{"compound": "ScTe (scandium monotelluride)", "space_group": "P6₃/mmc", "method": "DFT (PBEsol)", "remark": "doubtful: the average over energy may be far from the value at the Fermi level itself, and can even change the other way", "density of states within about 0.2 eV of the Fermi level [states/eV per atom]": 0.564}
{"compound": "VWMoSi6", "space_group": "Fmm2", "method": "rev-vdW-DF2", "density of states within about 0.2 eV of the Fermi level [states/eV per atom]": 0.336}
{"compound": "CoNiGeSi", "space_group": "P21", "method": "r2SCAN meta-GGA", "density of states within about 0.2 eV of the Fermi level [states/eV per atom]": 0.416}
{"compound": "Nd₂O₂Se (neodymium oxyselenide)", "space_group": "P-3m1", "system": "ε_biax = -2% in the (0001) plane", "method": "DFT (PBE)", "remark": "doubtful", "density of states within about 0.2 eV of the Fermi level [states/eV per atom]": 2.278, "energy relative to the unstrained cell [meV/atom]": 9.991}